Calculations on Si₂CSn [Fmm2] with r2SCAN meta-GGA yield a longest C–neighbour distance in the first coordination sphere of 1.918 angstrom.